With ωB97M-V//ωB97X-D3(BJ), we obtain for the gas-phase dissociation TeCl(NHMe) → TeCl + NHMe (remark: not checked against measurements) a bond dissociation energy at 0 K of 2.14 eV.
With HSE06-D3(BJ)//r2SCAN+rVV10, we obtain for the reaction H* + H* → H2(g) (recombinative desorption) at facing atoms of two dimer rows (Ge-H and Ge-H) on clean Si(001)-(2×1) apart from the reaction site (2.36 nm² surface cell) (remark: not checked against measurements; a bare dimer is flat rather than buckled in some state; a state with two lone dangling bonds may have a lower, spin-polarized form; includes a rearrangement after desorption) a desorption energy of the gas-phase product of -0.54 eV.
Calculations on gaseous ZnEt(NH3) (name: ammine(ethyl)zinc) with ωB97M-V//ωB97X-D3(BJ) (remark: not checked against measurements) yield an adiabatic EA with the anion optimized to a complex of weakly interacting fragments of 0.76 eV.
With RPBE//rev-vdW-DF2, we obtain for the reaction star-C4* → CCC* + C* on Ru(0001) (star-C4: three bare carbon atoms around a fourth) a forward barrier E$_{a}$,fwd, referenced to the adsorbed reactant of 0.72 eV.
With r2SCAN + T-matrix and Boltzmann transport, we obtain for the point defect $\mathrm{O_{i}}$ in 3C-silicon carbide [No. 216] (1 × 10²⁰ neutral defects per cubic centimeter) (remark: this method missed its lab check; rough, as an atom is too loosely held to be harmonic) a 300 K lattice thermal conductivity with phonon MFPs boundary-limited to 20 nm of 31.9 W/m·K, a 300 K lattice thermal conductivity with phonon MFPs boundary-limited to 100 nm of 74.1 W/m·K and a 300 K lattice thermal conductivity with phonon MFPs boundary-limited to 1000 nm of 136 W/m·K.
With r2SCAN ΔSCF on r2SCAN+rVV10 geometries, we obtain for a Ru atom (in O3Ru; bonded to 3 O, and to 2 Si of the surface) of reacted RuO4 (split into O2Ru (on Si) and 2 × O (on Si)) on hydrogen-passivated Si(100)-2×1 surface with a single H on every dimer atom (surface concentration Γ = 0.85 nm⁻²) (remark: its lab check passed, but had no case like this; its calibration, in a metal, may not carry over; other products may be lower; less sure, as electrons probably drifted into a level that the hole pulls down; less sure for a transition metal in a compound) a BE(Ru 3d5/2) relative to E$_{vac}$ of the surface prior to adsorption (single-line experimental calibration) of 284.45 eV.
With RPBE//rev-vdW-DF2, we obtain for an adlayer of SiF on Si-terminated PtSi(011) (axes b < a < c) (1.58 nm² cell) (remark: not checked against measurements; the surface itself rearranges; at best metastable in rev-vdW-DF2; a forced packing, past saturation) a Ē_f per adsorbate (θ = 12.7 nm⁻², zero of energy: HF(g), SiH$_{4}$(g), H$_{2}$(g)) of -0.41 eV.
Calculations on $\mathrm{V_{O}}$-$\mathrm{V_{O}}$ in HfZrO$_{4}$ (HZO) [No. 7] (polar orthorhombic phase, Hf and Zr in alternate (001) planes, charge -1, spin 1/2, on the O site with 2 Hf and 2 Zr at a mean 2.19 Å and the O site with 2 Hf and 2 Zr at a mean 2.19 Å, about C1 symmetry, nucleus: Hf with 7 O at 2.04 to 2.26 Å, 3.5 Å from the atom with the most spin) with HSE06 (remark: this charge is never the stable one) yield a local spin population from Voronoi analysis of 0.010 electrons and an integrated d spin density inside the atomic PAW sphere of 0.009 electrons.
Calculations on Nb on Ga's site in InGaZnO4 [P2/m] (Ga and Zn ordered in rows, charge +2) with r²SCAN yield a Q_O (Bader, single atom at r = 1.8 Å from the defect centre) of -1.18 e, a mean QTAIM charge q(O) of 3 atoms 1.9 Å from the centre of the defect of -1.23 e, a Q_O (Bader, single atom at r = 2.2 Å from the defect centre) of -1.32 e, a Q_Ga (Bader, single atom at r = 3.3 Å from the defect centre) of 1.90 e, a mean QTAIM charge q(Zn) of 2 atoms 3.3 Å from the centre of the defect of 1.32 e and a mean QTAIM charge q(Ga) of 2 atoms 3.4 Å from the centre of the defect of 1.93 e.
Calculations on Cu self-diffusion along the coincidence interface of Cu(111) with two sheets of 2H-MoS2 (19:12 surface unit cells, twist angle 6.6°, in-plane strain in MoS$_{2}$ of -0.2% and -0.2%) with RPBE+D4 (remark: the same calculation in r2SCAN missed its lab check; an idealized interface) yield a Cu vacancy formation energy of 0.72 eV and a Cu self-interstitial atom formation energy of 1.60 eV.
With PBEsol, we obtain for a kink in the [011]-oriented step on the (100) surface of Ni (nickel) [No. 225] (unreconstructed, from vicinal (11 -2 1), kink spacing 7.3 Å, terrace width 9.0 Å, averaged over Ni atoms with coordination number 7 (cutoff 2.94 Å)) an outward relaxation perpendicular to the vicinal surface relative to the bulk-terminated position of -0.12 angstrom, an average change from bulk in the lengths of bonds to neighboring atoms of -2.0 %, a centre of the occupied d band (ε$_{d}$ − E$_{F}$) of -1.67 eV and a local magnetic moment of 0.75 μ_B.
Calculations on the gas-phase reaction TiCp2Me2 + HF → TiCp2MeF + CH4 with transition-state theory on ωB97M(2)//PBE0-D3(BJ) (remark: not checked against measurements; the barrier from the reactants' complex may be much higher) yield a log10 of the pseudo-first-order rate constant in s⁻¹ at 100 Pa of co-reactant and 200 °C of -0.7, a log10 of the pseudo-first-order rate constant in s⁻¹ at 100 Pa of co-reactant and 300 °C of -0.1 and a log10 of the pseudo-first-order rate constant in s⁻¹ at 100 Pa of co-reactant and 400 °C of 0.3.
Calculations on Ti-substituted wurtzite Zn$_{0.67}$Mg$_{0.33}$O (cation-site fraction 2.08%) with compensating cation vacancies (cation-site fraction 2.08%) (0 GPa, Zn$_{30}$Mg$_{16}$TiO$_{48}$ quasirandom supercell, single configuration) with LDA (remark: not checked against measurements) yield an open-circuit longitudinal sound velocity along the c axis of 6.52 km s⁻¹.
With r2SCAN on r2SCAN+rVV10 geometries, we obtain for the reaction Si-H + HF → Si-F + H2 of one molecule with one Si-H bond in a-SiC:H (42 at.% H, Si$_{40}$C$_{44}$H$_{60}$) (for a single site chosen for its low-energy product, bond length 1.5 Å, the Si under attack bound to 1 H and 3 C and the departing H to 1 Si) (remark: the same calculation in r2SCAN+rVV10 missed its lab check on reaction energies; the glass is a bond-switching model) a reaction energy (relative to the gas-phase molecule and pristine glass, by-product in the gas phase, negative if exothermic) of -1.52 eV.
Calculations on gaseous HfCl3I (name: trichloroiodohafnium) with r2SCAN-D4//ωB97X-D3(BJ) (remark: not checked against measurements; probably a little low, as the bonds to iodine come out too short) yield a vertical EA of 0.75 eV and a vertical detachment energy (VDE) of the anion of 2.20 eV.
With HSE06 on r2SCAN+rVV10 geometries, we obtain for zinc blende Al0.67Sc0.33N with La on 12.5% of the cation sites (stress-free, one quasi-random Al26Sc16La6N48 cell) (remark: not checked against measurements) an energy above the wurtzite phase of 125.8 meV per formula unit.
Calculations on the reaction Mo(CO)6 → Mo(CO)5* + CO* (with further changes of bonds) on bare C54-TiSi2(001) (1.57 nm² cell, gas at 10 Pa) with transition-state theory on optB88-vdW//r2SCAN+rVV10 (remark: r2SCAN+rVV10 missed its lab check on sticking probabilities; includes a rearrangement of the surface; other bonds change too; the adsorbed molecule has a nearly broken bond; the product can fall back, so it assumes a further step that takes 1 s; the slab has a lower form) yield a common logarithm of the net per-site reaction rate in s⁻¹ at 150 °C, competition from other reactions ignored of 2.9, a common logarithm of the net per-site reaction rate in s⁻¹ at 250 °C, competition from other reactions ignored of 2.1, a common logarithm of the net per-site reaction rate in s⁻¹ at 350 °C, competition from other reactions ignored of 1.6 and a common logarithm of the net per-site reaction rate in s⁻¹ at 450 °C, competition from other reactions ignored of 1.2.
With ωB97M-V//ωB97X-D3(BJ), we obtain for the gas-phase reaction SiFClI⁻ → SiFCl⁻ + I (remark: not checked against measurements) an energy of dissociation at 0 K of 3.50 eV.
With r²SCAN, we obtain for Ti at the Σ3 (112)[1-10] symmetric tilt grain boundary (coherent twin) in bcc Mo (on Mo sites, solute coverage 8.22 atoms/nm²) (remark: the solute's site lies off the boundary plane; the solute changed the boundary's structure) a d$_{min}$(Ti-Mo) of 2.70 angstrom, a nearest-neighbour Ti–Ti spacing (minimum) of 2.73 angstrom, a Bader-analysis charge state of the titanium solute (negative = electrons gained) of 1.09 e and a GB expansion along the plane normal, referenced to the clean GB of -0.03 angstrom.
With rev-vdW-DF2, we obtain for atomic H adsorbed on Ir(111) precovered with 3.1 acac per nm² (1.61 nm² cell, acac: acetylacetonate) (remark: this method missed its lab check on clean surfaces; the layer rearranges into a lower form than its reference; the search may have missed a lower arrangement of the layer) a formation energy relative to H$_{2}$(g) of -0.34 eV.
With HSE06 (relaxed in HSE06), we obtain for fluorine interstitial (F_i) in a-In-Ga-Zn-O with In:Ga:Zn = 1:3:2 (site where it relaxes to a fluoride ion in the -1 charge state, F coordinated to Zn (1.96 Å) and Ga (1.98 Å), Fermi level at the CBM, relative to ½F$_{2}$) (remark: a learned potential made the glass; not checked against measurements; one site in one model) a ΔE$_{f}$ (charge -1) of -3.44 eV.
Calculations on the ligand transfer F* + AlCl(CH3)2 → CH3* + AlFCl(CH3), which hands CH3 to a top Hf atom (originally bonded to 5 F and 3 O; already with 1 CH3 in place of as many F) on fluorinated m-HfO$_{2}$(-111) with 18.3 F/nm² (1.31 nm² surface cell) with HSE06-D3(BJ)//r2SCAN+rVV10 (remark: r2SCAN+rVV10 missed its lab check on barriers; a higher saddle may lie on the way; a lower path may exist; a surface atom is also pulled from its site; the barrier may be largely the molecule's release from another site; the starting surface has a lower form; the surface is metastable, as it has a lower form) yield an activation energy E$_{a}$, referenced to the adsorbed state of 1.36 eV, a transition state energy with respect to the separated reactants of -0.30 eV and a reverse barrier from the adsorbed products of 1.01 eV.
Calculations on a C atom (in C4H8O; bonded to 2 H and 2 C; C-C 1.51 to 1.52 Å) of reacted butanal (inserted into a surface Si-O bond) on a-SiO$_{2}$ functionalized with OH at 4.1 groups/nm² (surface concentration Γ = 0.69 nm⁻²) with r2SCAN ΔSCF on r2SCAN+rVV10 geometries (remark: not checked against measurements; one small patch, and a learned potential made the glass; the surface is metastable, as it has a lower form; other products may be lower) yield a core-level C 1s binding-energy shift (relative to C bonded to 2 H and 2 C in gaseous butanal, 1.50 and 1.52 Å from its heavy neighbours) of -0.66 eV, an initial-state part of the C 1s shift (relative to C bonded to 2 H and 2 C in gaseous butanal, 1.50 and 1.52 Å from its heavy neighbours) of 0.20 eV and a final-state (screening) part of the C 1s shift (relative to C bonded to 2 H and 2 C in gaseous butanal, 1.50 and 1.52 Å from its heavy neighbours) of -0.86 eV.
With r2SCAN + Kubo-Greenwood on PBEsol geometries, we obtain for antisite disorder in RuSi [Pm-3m] (long-range order parameter 0.75, where 1 is ordered and 0 random, atoms at rest, averaged over directions) (remark: not checked against measurements; the true value may be far higher, owing to localization; the lattice partly rebuilt itself on relaxing; a cell changed shape, which a film might not allow; not fully relaxed) a ρ$_{0}$ of 304 micro-ohm cm.